We ran r2SCAN+D3(BJ) on C₇H₆N₄Se (P1̄) and found that its average volume per atom is 10.9 A^3/atom.